Formula, Space group, Case, Theory, net unpaired spin on all carbon atoms combined [electrons], net unpaired spin on all oxygen atoms combined [electrons], net unpaired spin on all silicon atoms combined [electrons]
4H-SiC, P63mc, "O on C's site next to a vacancy of C, 4H polytype, charge +1, spin 1/2, on the hexagonal site of C and the quasi-cubic site of C, about Cs symmetry", DD-PBE0 on HSE06 geometries, 0.35, 0.00, 0.65